Calculated properties

Mg3LuTi2N3O3 [C2/m, No. 12] by HSE06 => volume 10.2 Å³/atom
Li2BaGeO4 [I-42m, No. 121] by HSE06 => volume 12.9 Å³/atom
ZrNiSi3 [P2/m, No. 10] by r²SCAN => volume 14.9 Å³/atom
MnIn [P4/mmm, No. 123] by r²SCAN => volume 18.5 Å³/atom
NiIr2Se4 [C2/m, No. 12], uniaxially strained by -2.4% along [001] by PBEsol => volume 17.5 Å³/atom
GaAl3P2As2 [Cmm2, No. 35] by HSE06 => volume 21.6 Å³/atom
ZrTaSe2Te2 [P-3m1, No. 164], pressure: 0.5 GPa by rVV10 => volume 26.5 Å³/atom
BeMnS2 [I-42d, No. 122] by PBEsol => volume 16.6 Å³/atom